Computed values

According to DFT-r2SCAN, V2MnB2 [P4/mbm] has an imaginary dielectric function ε_2 (interband only) at 0.5 eV of 82, an imaginary dielectric function ε_2 (interband only) at 0.75 eV of 47, an imaginary dielectric function ε_2 (interband only) at 1 eV of 43, an imaginary dielectric function ε_2 (interband only) at 1.25 eV of 39, an imaginary dielectric function ε_2 (interband only) at 1.5 eV of 30 and an imaginary dielectric function ε_2 (interband only) at 2 eV of 27.
At the DFT-r2SCAN level, Zr10NiSnSb4 [I422] shows a bulk modulus of 119 GPa.
At the DFT-r2SCAN level, TiV5Ru6 [Immm] shows a Fermi-level DOS projected onto Ti 3d orbitals (per eV per Ti atom) of 0.43, a Fermi-level DOS projected onto V 3d orbitals (per eV per V atom) of 1.30 and a Fermi-level DOS projected onto Ru 4d orbitals (per eV per Ru atom) of 0.47.
At the DFT-r2SCAN level, SrCa2SbO6 [R-3] shows a Curie transition temperature of 85 K, a magnetic transition temperature from mean-field theory (MFT) of 135 K, a Θ_CW of 135 K and an energy width of the spin-wave spectrum of 656 meV.
According to r²SCAN+U, MgMn4O4F6 [P1] has a magnetic moment of 0.0 Bohr magnetons per atom.
At the r²SCAN+rVV10 shifted to the HSE06 gap level, Au2SeS [Cm] shows an index of refraction at 34° to the a-axis for a wavelength of 589 nm of 3.23, a 589 nm refractive index for polarization 49° off the c-axis of 5.05 and a refractive index at 589 nm for light polarized along b of 6.25.
According to r²SCAN+rVV10 shifted to the HSE06 gap, Cs2CaMgAs2 [P-4m2] has a real part of the refractive index at 589 nm with the electric field perpendicular to c of 2.91 and a n_c(589 nm) of 2.82.
At the DFT-r2SCAN level, TlCu7S4 [P4/n] shows a formation energy per atom of -0.2 eV/atom.
According to r²SCAN+U, Ba2MnTaO6 [C2/c] has a T_N of 43 K, a magnetic transition temperature from mean-field theory (MFT) of 85 K, a Θ_CW of 28 K, an energy width of the spin-wave spectrum of 21 meV, a maximum spin-wave velocity of 7.1 km s⁻¹ and a slowest magnon speed of 0.97 km s⁻¹.
At the DFT-r2SCAN level, Ho3NSe3 [C2/c] (remark: 4f levels left out) shows a band gap pressure coefficient of -43.9 meV/GPa, a calculated derivative of the band gap with respect to ln V of 3.01 eV, a calculated V(∂E_g^dir/∂V) of 3.01 eV and a bulk modulus of elasticity of 68.6 GPa.
At the DFT-r2SCAN level, Ir4ZnAl3 [Pmmm] shows a density of states at the Fermi level with spin-orbit coupling of 0.14 per eV per atom and a cohesive energy with SOC of 5.58 eV/atom.
At the DFT-r2SCAN level, Zr2CO [C2/c] shows an imaginary dielectric function ε_2 (interband only) at 0.5 eV of 49, an imaginary dielectric function ε_2 (interband only) at 0.75 eV of 37, an imaginary dielectric function ε_2 (interband only) at 1 eV of 34, an imaginary dielectric function ε_2 (interband only) at 1.25 eV of 25, an imaginary dielectric function ε_2 (interband only) at 1.5 eV of 22 and an imaginary dielectric function ε_2 (interband only) at 2 eV of 9.0.
According to DFT-r2SCAN, Fe2Co2Ni3 [C2/m] has a magnetic moment of 1.6 Bohr magnetons per atom.
At the DFT-r2SCAN level, La2Pd3Ga9 [C2/c] shows a cell volume per atom of 18 Å^3/atom.
At the DFT-r2SCAN level, CaIrPt [Imma] shows a plasma energy of 4.22 eV, a square root of the mean-square Fermi velocity of 5.04 ×10⁵ m/s, a resistivity–mean free path product (ρλ) of 15.5 ×10⁻¹⁶ Ω m², a minimum unscreened plasma frequency of 3.80 eV, an ω_p,max of 4.84 eV and a resistivity–mean free path product along the best axis of 12.0 ×10⁻¹⁶ Ω m².
According to DFT-r2SCAN, YCd3P3 [P6_3/mmc] has an energy separation ΔE to the next valence band of 0.00 eV.
At the DFT-r2SCAN level, Hf2ZrMn [P4/mmm] shows a ρλ along the worst axis of 34.4 ×10⁻¹⁶ Ω m².
At the r²SCAN+rVV10 level, LaMnInTe3 [Cmcm] shows an average electron effective mass of 1.80 m_e.
At the DFT-r2SCAN level, CsLiGd2O4 [Cmcm] shows an n-type DOS effective mass of 0.90 m_e, an effective conduction band density of states (300 K) of 2.1e+19 cm^-3, an energy separation to the next conduction band of the same spin of 0.15 eV, a hole mass of 5.6 m_e, an effective hole mass for density of states calculations of 6.4 m_e and a valence-band effective DOS at 300 K of 4e+20 cm^-3.
At the DFT-r2SCAN level, Ru5AuGa6 [Immm] shows a n(Ga 4p) per atom summed over filled states of 2.0 and an occupied Ga 4p band center relative to the Fermi level of -4.26 eV.
According to DFT-r2SCAN, Mg3NbRh4 [I4/mmm] has a stiffness coefficient c11 of 273 GPa, a stiffness coefficient c12 of 95.9 GPa, a stiffness coefficient c13 of 104 GPa, a stiffness coefficient c33 of 232 GPa, a stiffness coefficient c44 of 79.6 GPa and a stiffness coefficient c66 of 78.0 GPa.
According to DFT-r2SCAN, Na2Tm2B2TeO10 [P21/c] has an average electron effective mass of 0.70 m_e.
At the DFT-HSE06 level, Na2CuAsS4 [I-4] shows a calculated energy band gap of 2.4 eV.
According to DFT-r2SCAN, Ni5B2 [C2/c] has a reflectivity (450 nm) of 45 %, a reflectivity (550 nm) of 54 %, a reflectivity (633 nm) of 61 % and a reflectivity (650 nm) of 62 %.